Simulation summary

Calculations on CsZnUS3 [Cmcm] with r2SCAN+rVV10 yield a nearest neighbours (Zn–S) of 2.30 Å, a nearest neighbours (U–S) of 2.82 Å and a nearest neighbours (Cs–S) of 3.52 Å.

Calculations on Sr3Rh4Al12 [P63/mmc] with r²SCAN yield a nearest neighbours (Rh–Al) of 2.42 Å and a nearest neighbours (Sr–Al) of 3.00 Å.

With r²SCAN, we obtain for SrCa2Pd3Pt6 [R-3m] a nearest neighbours (Pd–Pt) of 2.67 Å, a nearest neighbours (Ca–Pt) of 3.08 Å and a nearest neighbours (Sr–Pd) of 3.11 Å.

Calculations on BiScO3 [R3m] with r²SCAN yield a nearest neighbours (Sc–O) of 2.03 Å and a nearest neighbours (Bi–O) of 2.15 Å.

Calculations on Ta2Co2InSb [I-42d] with r²SCAN yield a nearest neighbours (Co–Sb) of 2.52 Å, a nearest neighbours (Ta–Co) of 2.54 Å and a nearest neighbours (Co–In) of 2.60 Å.

Calculations on Ca2Pt3Sn [R-3m] with r²SCAN yield a nearest neighbours (Pt–Sn) of 2.70 Å and a nearest neighbours (Ca–Pt) of 3.16 Å.

Calculations on KGe [I41/acd] with r²SCAN yield a nearest neighbours (Ge–Ge) of 2.56 Å and a nearest neighbours (K–Ge) of 3.50 Å.

Calculations on KTlUBr6 [P-31c] with r2SCAN+U yield a nearest neighbours (U–Br) of 2.80 Å, a nearest neighbours (Tl–Br) of 3.31 Å and a nearest neighbours (K–Br) of 3.34 Å.

Calculations on Zn7GaAl4 [P-3m1] with r²SCAN yield a nearest neighbours (Zn–Zn) of 2.67 Å, a nearest neighbours (Zn–Al) of 2.73 Å and a nearest neighbours (Zn–Ga) of 2.77 Å.

With r²SCAN, we obtain for CaMg3Si4O12 [C2] a nearest neighbours (Si–O) of 1.59 Å, a nearest neighbours (Mg–O) of 2.01 Å and a nearest neighbours (Ca–O) of 2.28 Å.

Calculations on K2UBr4Cl2 [C2/m] with r2SCAN+U yield a nearest neighbours (U–Cl) of 2.61 Å, a nearest neighbours (U–Br) of 2.80 Å and a nearest neighbours (K–Cl) of 3.16 Å.

With r²SCAN, we obtain for CsPbBrF2 [Cmcm] a nearest neighbours (Pb–F) of 2.34 Å, a nearest neighbours (Cs–F) of 3.01 Å and a nearest neighbours (Pb–Br) of 3.54 Å.

With r²SCAN, we obtain for Ag6CuSe4 [I-42m] a nearest neighbours (Cu–Se) of 2.65 Å and a nearest neighbours (Ag–Se) of 2.74 Å.

With r²SCAN, we obtain for TiPd2Zn2In [P-3m1] a nearest neighbours (Pd–Zn) of 2.56 Å, a nearest neighbours (Ti–Zn) of 2.80 Å and a nearest neighbours (Ti–In) of 2.84 Å.

With r2SCAN+rVV10, we obtain for Sr3Au2Zn2Sb4 [P-3m1] a nearest neighbours (Au–Sb) of 2.68 Å, a nearest neighbours (Zn–Sb) of 2.76 Å and a nearest neighbours (Sr–Sb) of 3.36 Å.

Calculations on K2CaTiO4 [Pmn21] with r²SCAN yield a nearest neighbours (Ti–O) of 1.80 Å, a nearest neighbours (Ca–O) of 2.19 Å and a nearest neighbours (K–O) of 2.55 Å.

With r2SCAN+rVV10, we obtain for CsEuBi [P4/nmm] a nearest neighbours (Eu–Bi) of 3.32 Å and a nearest neighbours (Cs–Bi) of 3.89 Å.

With r²SCAN, we obtain for Mg2Ti4CN [P-3m1] a nearest neighbours (Ti–N) of 2.08 Å, a nearest neighbours (Ti–C) of 2.10 Å and a nearest neighbours (Mg–Mg) of 3.07 Å.

With r2SCAN+U, we obtain for Ag3NiBr2F6 [C2/m] a nearest neighbours (Ni–F) of 1.78 Å, a nearest neighbours (Ag–F) of 2.18 Å and a nearest neighbours (Ag–Br) of 2.56 Å.

Calculations on InIrSe3 [P3] with r²SCAN yield a nearest neighbours (Ir–Se) of 2.51 Å, a nearest neighbours (In–Se) of 2.70 Å and a nearest neighbours (In–Ir) of 2.80 Å.

With r²SCAN, we obtain for Li3MgRh2O6 [C2/m] a nearest neighbours (Rh–O) of 2.04 Å, a nearest neighbours (Mg–O) of 2.07 Å and a nearest neighbours (Li–O) of 2.09 Å.

Calculations on Rb2CeSc2Se6 [C2/m] with r2SCAN+rVV10 yield a nearest neighbours (Sc–Se) of 2.73 Å, a nearest neighbours (Ce–Se) of 2.84 Å and a nearest neighbours (Rb–Se) of 3.38 Å.

With r²SCAN, we obtain for YNiIr2B [P4/mmm] a nearest neighbours (Ni–B) of 2.03 Å, a nearest neighbours (Ir–B) of 2.09 Å and a nearest neighbours (Y–Ir) of 2.91 Å.

With r2SCAN+rVV10, we obtain for C28H40B2N8Ni [P-1] a nearest neighbours (H–C) of 1.08 Å, a nearest neighbours (N–C) of 1.34 Å, a nearest neighbours (N–B) of 1.57 Å and a nearest neighbours (N–Ni) of 1.87 Å.

Calculations on Rb2NaFeO3 [Cmme] with r2SCAN+U yield a nearest neighbours (Fe–O) of 1.88 Å, a nearest neighbours (Na–O) of 2.38 Å and a nearest neighbours (Rb–O) of 2.83 Å.

With r²SCAN, we obtain for YNi3AuB [P6/mmm] a nearest neighbours (Ni–B) of 2.00 Å, a nearest neighbours (Ni–Au) of 2.66 Å, a nearest neighbours (Y–Ni) of 2.89 Å and a nearest neighbours (Y–Au) of 2.95 Å.

With r²SCAN, we obtain for Ba4La4Cu4O9(BO3)3 [Pmm2] a nearest neighbours (B–O) of 1.38 Å, a nearest neighbours (Cu–O) of 1.93 Å, a nearest neighbours (La–O) of 2.41 Å and a nearest neighbours (Ba–O) of 2.72 Å.

With r²SCAN, we obtain for Zr5Bi3N [P63/mcm] a nearest neighbours (Zr–N) of 2.34 Å, a nearest neighbours (Zr–Zr) of 2.97 Å and a nearest neighbours (Zr–Bi) of 2.99 Å.

Calculations on C6H5N5 [Cc] with r2SCAN+rVV10 yield a nearest neighbours (H–N) of 1.06 Å, a nearest neighbours (C–H) of 1.08 Å, a nearest neighbours (N–N) of 1.33 Å, a nearest neighbours (C–N) of 1.34 Å and a nearest neighbours (C–C) of 1.37 Å.

With r²SCAN, we obtain for PdCuZn2 [Fm-3m] a nearest neighbours (Cu–Zn) of 2.59 Å and a nearest neighbours (Pd–Zn) of 2.59 Å.

Calculations on Zn2TiO4 [Fd-3m] with r²SCAN yield a nearest neighbours (Ti–O) of 1.84 Å and a nearest neighbours (Zn–O) of 2.10 Å.

Calculations on Ti2AuIn [Pmmm] with r²SCAN yield a nearest neighbours (Ti–Ti) of 2.74 Å, a nearest neighbours (Ti–Au) of 2.89 Å and a nearest neighbours (Au–In) of 2.92 Å.